Calculated properties

Calculations on the (Al_Ga–N_i) defect complex in wurtzite GaN (charge -1, C1 symmetry, local vibrational mode: the 3rd highest of 8, mostly of atoms other than the defect's N and Al) with r²SCAN (remark: may lie within the host's longitudinal optical band) yield a harmonic vibrational frequency of 762 cm^-1. With r2SCAN+rVV10, we obtain for 1,2,4-triazole adsorbed on amorphous Al2O3 with 7.2 OH per nm² (coverage 0.90 per nm², intact) (remark: one small patch, and a learned potential made the glass; the surface is metastable, as it has a lower form) a net Bader charge of the adsorbate of -0.02 e and an adsorption-induced vacuum level shift of -0.29 eV. With r2SCAN+rVV10, we obtain for wurtzite-structure GaN with 16.7% of its cation sites occupied by Sc ((0001)-oriented film at -3% biaxial strain, single Ga40Sc8N48 special quasirandom structure, monodomain) (remark: not checked against measurements) a piezoelectric coefficient e33 of 0.57 C/m2, a piezoelectric coefficient e31 of -0.68 C/m2, a piezoelectric coefficient e15 of -0.48 C/m2 and an e31,eff of a substrate-clamped thin film of -0.87 C/m2. Calculations on the reaction Zr(NMe2)4 → C8H23N4Zr* + H* (by C-H scission; Zr(NMe2)4 = tetrakis(dimethylamido)zirconium) at a full inhibitor layer of acetylacetone (enol) (bound by Hacac → C5H7O2* + ½ H2; 2.7 per nm²), less one molecule per cell, on clean tungsten (110) surface (supercell area 1.48 nm², p_gas = 10 Pa) with transition-state theory on r2SCAN+rVV10 (remark: not checked against measurements; assumes that the H is carried off; with estimated vibrations) yield a log₁₀ of the net reaction rate per surface site (s⁻¹) at 150 °C, side reactions ignored of 1.7, a log₁₀ of the net reaction rate per surface site (s⁻¹) at 250 °C, side reactions ignored of 0.0 and a log₁₀ of the net reaction rate per surface site (s⁻¹) at 350 °C, side reactions ignored of -1.1. With HSE06-D3(BJ)//r2SCAN+rVV10, we obtain for the etch step (*Si)(*SiH)2SiH + NH3(g) → (*SiH)2SiH(NH2) + *SiH (NH3 breaking the Si-Si back bond) on H-terminated Si(110) (one H per surface Si atom) (simulation cell of 1.25 nm²) (remark: r2SCAN+rVV10 missed its lab check on barriers) a reaction barrier measured from the adsorbed initial state of 1.20 eV, an ETS (relative to separated reactants) of 1.06 eV, a reverse activation barrier of 0.74 eV and a largest energy rise from any state to a later one on the reaction profile (overall barrier) of 1.20 eV. With LAK on r2SCAN geometries, we obtain for an O atom (bonded to 1 In, 1 Ga and 1 Zn; 3.21 Å from the defect) at interstitial H (charge -1; as a hydroxyl; nearest metals Zn at 2.4 Å, Ga at 2.4 Å, Zn at 2.5 Å, In at 2.7 Å and In at 2.8 Å) in am-InGaZnO4 (remark: such values missed their lab check; a learned potential made the glass; metals trap two of the electrons, and in HSE06 such forms are almost never as stable as charge +1) an oxygen-17 quadrupolar coupling C_Q of 3.13 MHz. With PBE0-D3(BJ)/SMD//B3LYP-D4, we obtain for the aqueous oxidation of the Ge-Ge bond of Ge(SiH3)2(OH)-GeH3 (a cluster model of SiGe) by peracetic acid (extra explicit H2O: 3, etchant: 1 mol/L, mechanism: one-step oxidation) (remark: this method missed its lab check; B3LYP-D4 and ωB97M-V disagree, so the saddle may be misplaced; ωB97M-V's barriers for Ge and SiGe are far above those from measured etch rates) an overall free-energy barrier ΔG‡ (25 °C, largest climb from the reactants or any earlier minimum) of 115.5 kJ/mol and a log10(k_Eyring/s⁻¹) per bond at 25 °C with 1 mol/L etchant of -7.4. With HSE06 + transition-state theory with r2SCAN prefactors, we obtain for interstitial H in amorphous In-Ga-O with an In/Ga atomic ratio of 1/2 (structure 3, 180 atoms per cell) (remark: a learned potential made the glass; the activation energy is too high, to judge by measurements) a diffusion activation energy of the defect (charge state +1, 100–400 °C) of 1.16 eV and a log10 of the diffusion pre-exponential factor D0 in cm²/s, charge state +1, 100 to 400 °C of -1.1. With ωB97M-V/SMD//B3LYP-D4, we obtain for Zr–O bond cleavage in Zr(OH)3-OZr(OH)3 (a cluster model of ZrO2) by aqueous NH2OH attacking through its O atom (3 extra explicit H2O, [etchant] = 1 M, direct route, no adduct) (remark: this method missed its lab check; the metal has fewer neighbors than in many solids, so may react far more easily than its film; the metal may hold too few waters; ωB97M-V's barriers on metals are below measured ones; forms with a further bridge, which can be much lower, were left out) a gas-phase electronic component of the free-energy barrier at 25 °C of 63.3 kJ/mol, a solvation contribution to the Gibbs free energy of activation (implicit solvent, 25 °C) of -8.4 kJ/mol, a zero-point correction to the Gibbs free energy barrier at 25 °C of -3.1 kJ/mol, a thermal correction to ΔH‡ at 25 °C (ZPE not included) of 0.0 kJ/mol and a -TΔS term in the Gibbs free energy barrier at 25 °C of -0.8 kJ/mol. Calculations on the point defect Ag_Si in sinoite (Si2ON2) with r²SCAN (remark: the spin is unsure) yield an on-site magnetic moment of Ag in the 0 charge state, integrated over the PAW sphere of 0.15 Bohr magnetons and an on-site magnetic moment of Ag in the -2 charge state, integrated over the PAW sphere of 0.40 Bohr magnetons. Calculations on vacancy-trapped fluorine in cubic Ag (space group Fm-3m, No. 225) (fluorine uptake from gaseous F2 at a site bordered by 12 Ag, counting the cost of creating the vacancy) with r2SCAN+rVV10 on rescaled r2SCAN geometries (remark: not checked against measurements; it has a very soft mode at the vacancy, so its vibrations are rough) yield a solution energy E_sol with r²SCAN ZPE of -1.76 eV. Calculations on an In atom (bonded to 5 O; 3.04 Å from the defect) at an O vacancy holding one H (charge +1; as H on metal; the missing O was bonded to 3 Ga; nearest metals Ga at 1.9 Å, Ga at 2.1 Å, Ga at 2.3 Å, In at 3.0 Å and Ga at 3.4 Å) in amorphous indium-gallium oxide (1:5 In:Ga) with r²SCAN (remark: such values missed their lab check, which had only other elements; a learned potential made the glass) yield a nuclear quadrupole interaction constant C_Q(¹¹⁵In) of -173 MHz and a η (EFG) of 0.61. With rev-vdW-DF2, we obtain for an adlayer of SiH3 on Si-terminated MnP-type RhSi(011) (axes b < a < c) (1.58 nm² cell) (remark: not checked against measurements; at best metastable in rev-vdW-DF2) an average formation energy per adsorbate with respect to SiH4 and H2 gases, 0.6 adsorbates/nm² of -1.14 eV, an average formation energy per adsorbate with respect to SiH4 and H2 gases, 8.2 adsorbates/nm² of -0.63 eV and an average formation energy per adsorbate with respect to SiH4 and H2 gases, 8.8 adsorbates/nm² of -0.56 eV. With r²SCAN, we obtain for an O atom (neighbours Ga at 1.88 Å (which has 5 O), Ga at 1.91 Å (5 O), Ga at 1.99 Å (5 O)) in am-Ga2O3 (pristine structure from quench run 1) (remark: not checked against measurements; a learned potential made the glass) an initial-state contribution to the O 1s binding energy shift from the average over O atoms in the defect-free film of -0.80 eV. Calculations on a single Ni vacancy in amorphous Ni55W45 (mean of the per-site values) with PBEsol on r2SCAN geometries (remark: not checked against measurements; a learned potential made the glass; sites were chosen for an easy hop of the host's atom) yield a Ni vacancy formation energy, bulk nickel reference of 1.53 eV. Calculations on the reaction O-SiH2(NEt2)* + NH2 → O-SiH2(NEtCHMe)* + NH3 (hydrogen abstraction by a radical; following O-H* + SiH2(NEt2)2 → O-SiH2(NEt2)* + HNEt2; the grafted Si is bonded to one O of the surface) on hydroxylated α-cristobalite SiO2(101) (single silanols, 4.9 OH/nm²) (in-plane supercell area of 1.63 nm²) with transition-state theory on HSE06-D3(BJ)//r2SCAN+rVV10 (remark: not checked against measurements; depends by tenths of an eV on whether the radical is hydrogen-bonded; depends on whether the radical takes a hydrogen bond) yield a log10(r/s⁻¹) per free site from the gas at 1 Torr and 100 °C of 3.7, a log10(r/s⁻¹) per free site from the gas at 1 Torr and 200 °C of 3.7, a log10(r/s⁻¹) per free site from the gas at 1 Torr and 300 °C of 3.7 and a log10(r/s⁻¹) per free site from the gas at 1 Torr and 400 °C of 3.8. Calculations on interstitial Zn in zinc-blende GaP (space group F-43m) with r²SCAN (remark: a lower state may be missing) yield a number of unpaired electrons (q = +2) of 0.0 and a number of unpaired electrons (q = +1) of 1. With ωB97M-V/C-PCM//B3LYP-D4, we obtain for the aqueous reaction H2O2 + H16GeSi9 (SMILES [SiH2]1[SiH]2[SiH2][SiH]3[SiH2][SiH]1[SiH2][GeH]([SiH2]2)[SiH2]3) → H2O + H16GeOSi9 (SMILES [O]1[SiH2][SiH]2[SiH2][SiH]3[SiH2][SiH]([SiH2]2)[SiH2][GeH]1[SiH2]3) (1 M undissociated species in pure water, implicit solvent only) (remark: checked against only a few measurements) a ΔG_rxn at 25 °C of -393.1 kJ/mol. Calculations on a Ga atom (bonded to 4 O at 1.85 to 1.87 Å) in amorphous mixed oxide of indium, gallium and zinc in the atomic proportions 2:2:1 (pristine structure from quench run 6) with LAK on r2SCAN geometries (remark: such values missed their lab check; a learned potential made the glass) yield a ⁷¹Ga quadrupole coupling constant (C_Q) of 17.2 MHz. Calculations on Mo(NH3)(CO)5_ads → Mo(NH3)(CO)4_ads + CO_ads on Mo2N(001) (β phase, Mo/N surface termination) with r2SCAN+rVV10//rev-vdW-DF2 (remark: this method puts whole depositions too far uphill) yield an energy of reaction with all species adsorbed separately of -1.12 eV. Calculations on a single interstitial Be atom in a-SiO2 (charge: 0, configurational average over supercells) with r2SCAN+rVV10 on r2SCAN geometries (remark: not checked against measurements; a learned potential made the glass; an electronic state is unsure; a lower path may be missing) yield a ΔE‡ for 10 Å migration from the lowest-energy site of 3.85 eV. Calculations on the (V_Ge–H_i) defect complex in alpha-Ge (N↑ − N↓ equivalent to 0 μB at q = -1 and 1 μB at q = -2) with HISS (remark: the spin is unsure; such values missed their lab check) yield an E(q = -1, Req of q = -2) − E(q = -1, Req of q = -1) of 0.08 eV, a Huang–Rhys factor in charge state -1, starting from the geometry of charge state -2 of 8.2, an effective vibrational energy ħΩ of the charge -1 state along the -1/-2 configuration coordinate of 10 meV, an E(q = -2, Req of q = -1) − E(q = -2, Req of q = -2) of 0.11 eV, a Huang–Rhys factor in charge state -2, starting from the geometry of charge state -1 of 10 and an effective vibrational energy ħΩ of the charge -2 state along the -1/-2 configuration coordinate of 11 meV. Calculations on the step in which adsorbed H2O and adsorbed I react to give adsorbed HI and adsorbed OH on Mo(110) with harmonic transition-state theory on optB88-vdW//rev-vdW-DF2 (remark: the same calculation in rev-vdW-DF2 missed its lab check on barriers) yield a log10(kf/s⁻¹) at 200 °C, per site at unit coverages of 0.3, a log10(kf/s⁻¹) at 300 °C, per site at unit coverages of 2.3, a log10(kf/s⁻¹) at 400 °C, per site at unit coverages of 3.7 and a common logarithm of the rate constant of the back reaction in s⁻¹ per site, at 300 °C and unit coverages of 10.7. Calculations on the removal of one surface atom as Ni(g) on H-covered Ni(111) at a coverage of 1.6 H atoms/nm², starting from the clean surface (surface area of 0.62 nm² per cell) with r2SCAN+rVV10 (remark: not checked against measurements; an upper bound; its electronic state is in doubt) yield a removal energy at the easiest site found, with any ligands taken from the surface of 6.16 eV.